Computed values

Ca2Pt3Sb [R-3m], neutral point defect Sb_Ca, vs. pure elements, 24 atoms/cell / PET-OMat-S (machine-learned potential) / formation energy: 1.89 eV
Mn5Fe2Ni3 [P4/mmm], (101)-oriented surface, film thickness 11.2 Å / PBEsol / magnetic moment: 2.03 μB/atom
Bi2Se2Te [Immm], (100)-oriented surface, film thickness 10.6 Å / LDA / electron affinity: 4.85 eV
NaAlSe2 [I4/mcm], (100)-oriented surface, film thickness 11.3 Å / HISS / calculated band gap: 3.76 eV
InCrO2 [R-3m], (11-20) surface, 9.0 Å film / MVS / largest spin moment on one atom: 2.942 μB
ScPtCu [I4mm], (100) surface, 6.7 Å film / HSE06 / work function: 3.63 eV
Tl4ZrS4 [C2/m], point defect P_S (2-fold site), site fraction 1/12 / r2SCAN+rVV10 / lattice constant a: 13.92 Å / lattice constant b: 3.862 Å / lattice constant c: 10.15 Å / mean distance from the doped site to its 2 nearest neighbours: 2.645 Å / change in volume per atom: -0.904 %
Hf2Ti2Te3S3Se2 [P1] / LDA (remark: doubtful: it includes the strain energy of another functional's geometry) / formation energy: -1.22 eV/atom